Computed values

DFT-r2SCAN predicts that YbFe6Ga6 (space group Immm) has a plasma frequency of 2.72 eV, a rms Fermi velocity of 2.95 ×10⁵ m/s, a resistivity times mean free path of 21.8 ×10⁻¹⁶ Ω m², a lowest plasma frequency of 2.38 eV, a highest plasma frequency of 3.24 eV and a resistivity times mean free path along best axis of 17.3 ×10⁻¹⁶ Ω m².